Calculations on Co3Sr2Ge [R-3m] with HSE06 (remark: doubtful: the cell isn't fully relaxed) yield a formation energy of -0.02 eV per atom.
Calculations on CuLi4KO2Se [P4/mmm] with HSE06 yield a formation energy of -1.27 eV per atom.
Calculations on ScNaSSe [P3m1] with PBEsol yield a formation energy of -1.61 eV per atom.
With HSE06, we obtain for ordered Ba1.5Sr0.5ZnAsSb [Pm] a formation energy of -1.03 eV per atom.